Calculated properties

1. the aqueous cleavage of the Si-Si bond of Si(OH)2-Si on an edge of a ten-atom cage cut from silicon and capped with H, as on a (100) face (a cluster model of silicon) by HF, 3 further explicit waters, etchant at 1 mol/L, associative path: r²SCAN-D4/SMD//B3LYP-D4 (remark: this method missed its lab check) Gibbs energy change ΔG for forming the prereaction complex from the separated reactants at 25 °C 10.4 kJ mol⁻¹, Gibbs energy change at 25 °C on going from the separated reactants to transition state 1 (Si-F formation accompanied by 2 H transfers) 49.7 kJ mol⁻¹, G(first intermediate, adduct) − G(separated reactants) at 25 °C 47.4 kJ mol⁻¹, Gibbs free energy of the second intermediate (bond cleaved, new group on the central atom) relative to the separated reactants at 25 °C 36.7 kJ mol⁻¹, G_rel of the 3rd TS (2 H transfers, T = 25 °C, separated reactants as reference) 30.4 kJ mol⁻¹, relative Gibbs energy of the post-reaction complex (25 °C, separated reactants as zero) -84.2 kJ mol⁻¹
2. the aqueous oxidation of the Ge-Ge bond of GeH(SiH3)2-GeH3 (a cluster model of SiGe) by HO2⁻, 3 further explicit waters, etchant at 1 mol/L, multistep oxidation: PBE0-D3(BJ)/SMD//B3LYP-D4 (remark: this method missed its lab check) Gibbs energy change ΔG for forming the prereaction complex from the separated reactants at 25 °C 21.8 kJ mol⁻¹, relative Gibbs free energy of TS1 (Ge-O bond making, Ge-Ge bond breaking, 25 °C, separated reactants = 0) 93.0 kJ mol⁻¹, intermediate-state free energy ΔG measured from the separate reactants at 25 °C (bond ruptured, nothing bound in its place) 71.9 kJ mol⁻¹, Gibbs energy of the second transition state relative to the separated reactants (Ge-O forms and O-O breaks, 25 °C) 113.3 kJ/mol, relative Gibbs energy of the post-reaction complex (25 °C, separated reactants as zero) -300.1 kJ mol⁻¹